Computed values

cesium molybdenum sulfide (Cs$_4$MoS$_4$) (P-43m)
functional: GGA-PBEsol
magnetic moment per atom: 0.22 Bohr magnetons per atom

FeNiAg2 (P4mm), on the lattice of FeNiCu2
functional: GGA-PBEsol
magnetic moment per atom: 0.70 Bohr magnetons per atom

gupeiite (triiron silicide), spins ferromagnetic
functional: PBEsol+SOC
magnetic moment per atom: 1.22 Bohr magnetons per atom
experiment: Fe3Si (D0_3, Fm-3m): saturation moment per atom = 1.27 μB (6.5 K, bulk, prepared at 800 C)

cobalt chromium tin oxide (CoCr$_2$SnO$_6$) (R3)
functional: GGA-PBEsol
magnetic moment per atom: 0.30 Bohr magnetons per atom

MnFePtNi5 (Amm2), +2% uniaxial strain along [100]
functional: HSE
magnetic moment per atom: 1.44 Bohr magnetons per atom

ReW$_2$Te$_4$Se$_2$ (P3m1)
functional: rVV10
remark: doubtful
magnetic moment per atom: 0.01 Bohr magnetons per atom

Fe2Co7Pt3 (Cm), -3% biaxial strain in the (001) plane, other dimensions held
functional: GGA-PBEsol
magnetic moment per atom: 1.44 Bohr magnetons per atom

Ba2MnTaO6 (I4/mmm)
functional: PBE+U
magnetic moment per atom: 0.00 Bohr magnetons per atom

Fe$_5$RuPd$_4$ intermetallic (Cmmm), -1% biaxial strain in the (100) plane
functional: GGA-PBEsol
magnetic moment per atom: 1.45 Bohr magnetons per atom

Mn$_3$AsCl$_2$Br (Pm), -0.5% biaxial strain in the (010) plane
functional: LDA
magnetic moment per atom: 2.05 Bohr magnetons per atom

Fe$_2$WCSn (P4/mmm), +1% biaxial strain in the (001) plane
functional: HISS
magnetic moment per atom: 0.83 Bohr magnetons per atom

manganese indium tin oxide (MnIn$_2$SnO$_6$) (R3), -1.5% biaxial strain in the (10-10) plane
functional: GGA-PBEsol
magnetic moment per atom: 0.49 Bohr magnetons per atom